## CdIn2GeN4 in Pmn21
DFT-HSE06 results
calculated band gap: 1.40 eV

## Fm-3m TiN(100) on Fm-3m Be2C(111)
r2SCAN+rVV10 results
remark: this method failed a lab check: work of separation
separation work: 0.944 J/m^2